Rb2MnCu2Te4, (110) film, about 8 Å thick (on the ordered crystal's own axes) by PBEsol -> calculated band gap Eg 0.00 eV
LiSc2NbO6 in R3, neutral Nb vacancy, 40-atom cell, from the pure elements by HSE06 -> defect formation enthalpy ΔHf 17.10 eV
Hf2TiVO8 (hafnium titanium vanadium oxide) in Pmmm, Ti_Hf^{0} center (site 2 of 2), cell size N_atoms = 36 by r2SCAN+rVV10 -> total spin moment per cell 3 Bohr magnetons, largest single-site spin moment (m_max) 0.911 Bohr magnetons
Mg2La3Pt2AuIn in Amm2, (010) surface, 6.6 Å film by r2SCAN+SOC -> density of states N(E) averaged over approximately EF ± 0.2 eV 0.755 states/eV per atom
Pd2BiO4 (palladium bismuth oxide) in P-1, In_Bi center, 1 out of 4 by PBEsol -> density of states N(E) averaged over approximately EF ± 0.4 eV 0.226 states/eV per atom
KAg3Te2 in C2/m, (110) surface, 8.6 Å film by r2SCAN -> calculated band gap Eg 1.22 eV
KCuTe (potassium copper telluride) in P63/mmc by HSE12s -> calculated band gap Eg 1.73 eV
YScCSe in P63mc, V_Se^{0} center, pure-element reservoirs, 32-atom supercell by PBEsol -> defect formation enthalpy ΔHf 3.66 eV
orthorhombic perovskite NaCoF3 (001) surface, film 10.7 angstroms in thickness by r2SCAN+rVV10 (remark: not the ground state; doubtful: it includes the strain energy of another functional's geometry) -> specific surface energy 0.75 J/m2
intermetallic YScPt2 (110) surface in Fm-3m, film 4.8 angstroms in thickness by HSEsol -> calculated band gap Eg 0.00 eV
intermetallic HfGa2 (010) surface in Cmmm, film 12.7 angstroms in thickness by r2SCAN -> specific surface energy 1.43 J/m2
ZrTiS2Se2 in P2/m, 2D slab, 1-layer-thick film by rev-vdW-DF2 -> cleaving energy 0.34 J/m2
intermetallic VPd2Au2 (110) surface in I4/mmm, film 3.9 angstroms in thickness by r2SCAN+SOC -> specific surface energy 1.64 J/m2
Cr3C2 in R-3c, (0001) surface, 4.5 Å film by PBEsol -> calculated band gap Eg 0.00 eV; vs experimental value: bulk Cr3C2 (Pnma): band gap = 0 eV (metallic, no gap)
Hf5Te4 (hafnium telluride) in I4/m, P_Te center, 1 out of 12 by MACE-MPA-0 (machine-learned potential) -> energy of substitution -0.59 eV
intermetallic Li8Rh4Al3Ga in P-43m by SCAN+rVV10 -> formation energy per atom -0.56 eV/atom
K2PtCl6-type Rb2HfCl6 (111) surface, film 17.5 angstroms in thickness by TM -> ionization energy 6.97 eV
intermetallic CaYPt4Sn2 in P-6m2, Au_Pt center (next to 3 Ca, 4 Pt, 3 Sn and 1 Y), 1 out of 16 by AM05 -> density of states N(E) averaged over approximately EF ± 0.4 eV 0.470 states/eV per atom
Y4ScSb5 (yttrium scandium antimonide) in I4/m by BEEF-vdW -> density of states N(E) averaged over approximately EF ± 0.2 eV 0.151 states/eV per atom
Hf3Zr3NbN8 (hafnium zirconium niobium nitride) in R-3m, Pb_Zr center, 1 out of 6 by PBEsol -> lattice parameter a 6.359 Å, lattice parameter c 15.86 Å, average of the 6 shortest interatomic distances from the doping site 2.449 Å, per-atom volume change ΔV/V0 3.231 %
Ag2TeI4 in I4/m by r2SCAN+rVV10 (remark: doubtful) -> harmonic mean of the directional hole effective masses 2.468 mₑ
BaCuO4 (barium copper oxide) in P-1 by EV93 (remark: doubtful) -> harmonic mean of the directional hole effective masses 2.920 mₑ
Ba2ZnSi3 in Fmmm, Al substituting for Zn, 1 in 4 by PBEsol -> energy of substitution 0.23 eV
IrNiSe4 (iridium nickel selenide) in C2/m by rVV10 -> density of states N(E) averaged over approximately EF ± 0.4 eV 0.524 states/eV per atom
perovskite YGaO3 by HLE16 -> harmonic mean of the directional hole effective masses 1.402 mₑ
Na3Ca2TaO6 in Fddd by HSE06 -> calculated largest energy gap near the Fermi level 5.963 eV, calculated highest occupied to lowest unoccupied eigenvalue gap 5.963 eV
Nb4AlC3 MAX phase, Mo_Nb center (3-fold site), Mo doping level: 4.17% by r2SCAN -> density of states N(E) averaged over approximately EF ± 0.4 eV 0.320 states/eV per atom
MgZn6O7 in R3m, neutral Zn vacancy (site 5 of 6), 42-atom cell, from the pure elements by PBEsol+D3 (remark: doubtful: it includes the strain energy of another functional's geometry) -> defect formation enthalpy ΔHf 6.36 eV
Yb6O6Se2S in P-31m by r2SCAN -> harmonic mean of the directional hole effective masses 0.684 mₑ, median of the energy distribution of optical transitions 7.795 eV, alloy formation enthalpy from the P-3m1 parent compounds Yb2O2Se and Yb2O2S 4.766 meV atom⁻¹
intermetallic LaFeAl4 in Pmma by PBEsol -> density of states N(E) averaged over approximately EF ± 0.4 eV 0.588 states/eV per atom
intermetallic Ni2Co3Ru5 in Amm2 by SevenNet-l3i5 (machine-learned potential) -> polycrystalline shear modulus in the Voigt-Reuss-Hill approximation 80.88 GPa, polycrystalline Young's modulus (Hill) 219.2 GPa, highest zone-center phonon frequency of the computed cell 299.3 cm^-1, alloy formation enthalpy from the I4/mmm parent compounds NiRu4 and NiCo4 43.42 meV atom⁻¹, Poisson's ratio νH in the Hill approximation 0.355, polycrystalline longitudinal sound velocity 5.839 km s⁻¹
BiLaO3 (bismuth lanthanum oxide) in R3c by PBEsol -> volume per atom 16.6 Å³/atom